Computed values

bare Ru(0001), HfCl4 adsorbed on a full inhibitor layer of benzaldehyde (bound by benzaldehyde → C7H5O* + ½ H2; 2.5 per nm²), less one molecule per cell,, 1.57 nm² cell, gas at 10 Pa / transition-state theory on rev-vdW-DF2//r2SCAN+rVV10 (remark: not checked against measurements; with estimated vibrations) / common logarithm of the fraction of sites occupied by the intact molecule at equilibrium at 250 °C, disregarding reactions: -1.7